crystal & system & method & remark & l = 0 component of the spin population in the atom's PAW augmentation sphere [electrons] & p-projected spin density integrated over the atomic PAW sphere [electrons] & d spin density integrated over the atom's PAW sphere [electrons] \\
\hline
InGaZnO$_{4}$ (amorphous, low density, 4.75 g/cm³) & In atom (neighbours O at 2.04, 2.11, 2.15, 2.20, 2.27 and 2.56 Å; nearest metal Ga at 2.98 Å; 4.57 Å from the defect) at an O vacancy (charge +1; the missing O was bonded to 3 In; nearest metals In at 2.0 Å, In at 2.2 Å, In at 2.3 Å, Ga at 3.3 Å and Ga at 3.7 Å) & DFT (r2SCAN) & a learned potential made the glass; this form is never the stable one in HSE06 & 0.003 & 0.000 & 0.000 \\